Simulation summary

Crystal; Symmetry; Theory; Result
Cs2HfCl5F; I4mm; r2SCAN+rVV10; energy of formation -2.62 eV/atom
Pd9Al2Te; P4/mmm; r2SCAN; "elastic constant (C11) 208 GPa; elastic constant (C12) 145 GPa; elastic constant (C13) 150 GPa; elastic constant (C33) 201 GPa; elastic constant (C44) 62.3 GPa; elastic constant (C66) 67.7 GPa"
La3AuS6; P-1; r2SCAN+rVV10; band centre from the valence band top (filled shells, S 3p) -1.73 eV
Ag4SeS; Imma; HSE06; calculated band gap 0.00 eV
VCoAs; Pnma; r2SCAN; "electron density of states mass 6.1 m_e; effective density of conduction states at 300 K 3.8e+20 per cm³; distance to the next conduction band of its spin 0.01 eV; hole mass 2.2 m_e; hole density of states mass 4.1 m_e; effective density of valence states at 300 K 2e+20 per cm³"
CsNa2LiH4; Cmcm; HSE06; calculated band gap 4.17 eV
BaSn2BrF5; P4/nmm; r2SCAN; "mean Bader basin volume (Ba) 22.3 Å³; mean Bader basin volume (Sn) 20.4 Å³; mean Bader basin volume (Br) 34.9 Å³; mean Bader basin volume (F) 13.3 Å³"
Li8HfO6; R-3; r2SCAN; energy of formation -2.40 eV/atom
Ag2MnF6; C2/m; r2SCAN+U; "electron mass (along a) 1.4 m_e; electron mass (along b) 2.7 m_e; electron mass (normal to the ab plane) 5.4 m_e"
ZrRh2Au; P4/mmm; r2SCAN; "mean Bader charge (Zr) 1.80 e; mean Bader charge (Rh) -0.53 e; mean Bader charge (Au) -0.74 e"
TiNi9Sb2; P4/mmm; r2SCAN; "electrons per atom (filled shells, Sb 5p) 3.6; band centre from the Fermi level (filled shells, Sb 5p) -5.54 eV"
CePd2As2; I4/mmm; r2SCAN; "electrons per atom (filled shells, Ce 5d) 2.1; band centre from the Fermi level (filled shells, Ce 5d) -2.94 eV; electrons per atom (filled shells, Ce 4f) 1.2; band centre from the Fermi level (filled shells, Ce 4f) -0.61 eV; electrons per atom (filled shells, Pd 4d) 9.3; band centre from the Fermi level (filled shells, Pd 4d) -3.43 eV"